Crystal & Space group & Case & Theory & Remark & Result \\
\hline
clean Cu(111) & - & reaction [C6H6N]* + Hf(OtBu)4 → OtBu* + [C6H6N]Hf(OtBu)3 (Hf(OtBu)4 = tetrakis(tert-butoxo)hafnium) at a full inhibitor layer of aniline (bound by aniline → C6H6N* + ½ H2; 5.4 per nm²), in-plane cell area 1.48 nm², pressure of the gas 10 Pa & transition-state theory on r2SCAN+rVV10 & not checked against measurements; a surface atom is drawn up, over an unknown barrier; an inhibitor lifts off the surface, over an unknown barrier; an unconfirmed saddle; with estimated vibrations & log10 of net reaction events per site per second at 150 °C, disregarding competing reactions -30.4; log10 of net reaction events per site per second at 250 °C, disregarding competing reactions -24.4; log10 of net reaction events per site per second at 350 °C, disregarding competing reactions -20.7 \\
copper dialuminide & I4/mcm & aluminum-site zinc (ZnAl) & r2SCAN meta-GGA & not checked against measurements & ΔE$_{f}$ relative to the most stable Zn site (Cu-rich limit set by E$_{f}$ = 0 for a native defect) 0.00 eV; ΔE$_{f}$ relative to the most stable Zn site (Al-rich limit set by E$_{f}$ = 0 for a native defect) 0.59 eV; formation energy relative to the most stable Zn site, at the midpoint of the chemical potential range 0.00 eV \\
monoclinic ZrO2 & P21/c & interstitial Zr, charge +3, spin 1/2, about C1 symmetry, nucleus: Zr with 7 O at 2.03 to 2.38 Å and 1 Zr at 2.57 Å, part of the defect and with the most spin & HSE06 hybrid DFT & hardly checked against measurements for such a metal; the orbital term is left out, and may be large; the isotropic part lacks core polarization & ⁹¹Zr anisotropic hyperfine coupling constant b (A∥ = a + 2b) -18.8 MHz \\
amorphous SiO2 with 4.1 OH per nm² & - & reaction O-H* + Ru(EtCp)(NC4H4) → O-Ru(EtCp)* + pyrrole (Ru(EtCp)(NC4H4) = (ethylcyclopentadienyl)(pyrrolyl)ruthenium) at a full inhibitor layer of bis(dimethylamino)dimethylsilane (bound by SiMe2(NMe2)2 + H* → SiC4H12N* + C2H7N; 2.1 per nm²), less one molecule per cell,, 1.45 nm² cell, gas at 10 Pa & transition-state theory on r2SCAN+rVV10 & not checked against measurements; no saddle was found; one patch of a glass that a learned potential made; the products lie above the transition state; the reference layer relaxed to a lower form; the slab has a lower form; with estimated vibrations & log10 of net reaction events per site per second at 150 °C, disregarding competing reactions -10.0; log10 of net reaction events per site per second at 250 °C, disregarding competing reactions -7.4; log10 of net reaction events per site per second at 350 °C, disregarding competing reactions -5.6 \\
hexagonal La2O3 & P-3m1 & Mn on La's site, net spin 1 μB at charge +3 and 2 μB at charge +2 & HSE06 hybrid DFT & the spin is unsure; may be a broken-symmetry spin state; such values missed their lab check & energy of the effective phonon mode at charge +3, 1D configuration coordinate for the +3/+2 transition 22 meV; relaxation energy in charge state +2, from the equilibrium geometry of charge state +3 1.16 eV; S (q = +2, from the q = +3 geometry) 39; energy of the effective phonon mode at charge +2, 1D configuration coordinate for the +3/+2 transition 25 meV; PL band width W(0 K) for electron capture by the +3 state 0.47 eV \\
Hf$_{0.5}$Zr$_{0.5}$O$_{2}$ in the centrosymmetric orthorhombic Pbcn structure with lanthanum substituting for 12.5% of the cations and fluorine for 6.25% of the anions & - & stress-free, Hf$_{14}$Zr$_{14}$La$_{4}$O$_{60}$F$_{4}$ SQS supercell, one configuration & r2SCAN+rVV10 & - & mean q$_{B}$(La) 2.18 e; mean q$_{B}$(Hf) 2.73 e; mean q$_{B}$(Zr) 2.69 e; mean q$_{B}$(F) -0.82 e; mean q$_{B}$(O) -1.35 e \\
silicon (100)-(2×1) with a single hydrogen on each dimer atom & - & etch step F2(g) → F (on a further Si and a further Si) + F (on the site's own Si), with the surface's Si-Si and Si-Ge parted (the first reaction of F2 near the Si-Ge back bond of (*Ge)2(*GeH)SiH; Ge in place of three of the site's Si neighbours), 1.18 nm² surface cell & RPBE//r2SCAN+rVV10 & not checked against measurements & E(product) − E(separated reactants) -4.86 eV \\
gas-phase dissociative ionization e⁻ + c-C4H2F6 → C4HF6 (SMILES FC1(F)[CH]C(F)(F)C1(F)F) + H⁺ + 2 e⁻ & - & parent molecule: 1,1,2,2,3,3-hexafluorocyclobutane & B2GP-PLYP-D3(BJ)//ωB97X-D3(BJ) & this method's mean absolute error is over its lab check's limit & thermochemical threshold E$_{th}$(0 K) 17.93 eV \\
gas-phase reaction Cu(Me-amd) → CuH + CH3NC(CH3)NCH2 & - & Me-amd: N,N'-dimethylacetamidinate & transition-state theory on ωB97M-V//PBE0-D3(BJ) with Lindemann falloff & this method missed its lab check on main-group rates; the saddle lies below the separated products & log10 of the upper-bound first-order rate constant (s⁻¹) at 300 °C under 100 Pa of N$_{2}$ 3.0 \\
an isolated pair of neutral As and Ta atoms & - & lowest electronic state found, classical scattering by the repulsive part of the potential, Ta striking As at rest, by laboratory energy & scalar-relativistic r2SCAN & not checked against measurements & nuclear contribution to the stopping cross section at 342 eV 660 eV Å²; nuclear contribution to the stopping cross section at 1025 eV 1270 eV Å²; nuclear contribution to the stopping cross section at 3415 eV 2380 eV Å²; nuclear contribution to the stopping cross section at 10245 eV 4020 eV Å² \\
gaseous Hf(NCO)3⁺ & - & cation of: tris(isocyanato)hafnium & ωB97M-V//ωB97X-D3(BJ) & - & ground-state spin multiplicity (2S + 1) 1 \\
aqueous cleavage of the Si-H bond of Si-H at a corner of a ten-atom cage cut from silicon and capped with H, as on a (111) face (a cluster model of silicon) by water & - & pure water, 3 explicit water molecules added, via the associative pathway & ωB97M-V/SMD//B3LYP-D4 & this method missed its lab check; in ωB97M-V/SMD it lies below a neighboring minimum, so is no barrier from that side & Gibbs energy change at 25 °C on going from the separated reactants to transition state 1 (Si-O formation accompanied by 2 H transfers) 114.3 kJ/mol \\
As-substituted 2H-MoS$_{2}$ (P63/mmc, 2.08% of S replaced, N_As = 7.7×10²⁰ cm⁻³) & - & layered bulk crystal, periodic neutral dopants, pristine r2SCAN+rVV10 cell, no SOC & r2SCAN on r2SCAN+rVV10 geometries & not checked against measurements & energy of the conduction valley at K relative to the band edge (undoped host) 0.064 eV; change on doping in the energy of the conduction valley at K relative to the band edge 0.021 eV \\
O* on clean Ir(111) & - & adsorbate loading of 0.98 per nm² & RPA@PBEsol//r2SCAN+rVV10 & - & adsorption energy (negative if bound) -4.13 eV \\
Ru(10$\bar{1}$0) with one Ru atom 4.6 Å below the surface replaced by As & - & - & RPBE on rescaled rev-vdW-DF2 geometries & the same calculation in rev-vdW-DF2 missed its lab check on pure metals & reaction energy of As-for-Ru substitution by AsH$_{3}$ gas, with 3/2 H$_{2}$(g) and solid Ru as by-products 0.53 eV \\
H-covered Si(001)-2×1, with its top layer of Ge & - & reaction H* + H* → H2(g) (recombinative desorption) at the two atoms of one dimer (Ge-H and Ge-H), 2.36 nm² surface cell & transition-state theory on r2SCAN+rVV10 & this method missed its lab check on barriers & decadic logarithm of the kinetic constant for passing over the barrier, k in s⁻¹, at 400 °C -2.9; decadic logarithm of the kinetic constant for passing over the barrier, k in s⁻¹, at 600 °C 0.9; decadic logarithm of the kinetic constant for passing over the barrier, k in s⁻¹, at 800 °C 3.3; decadic logarithm of the kinetic constant for passing over the barrier, k in s⁻¹, at 1000 °C 5.0 \\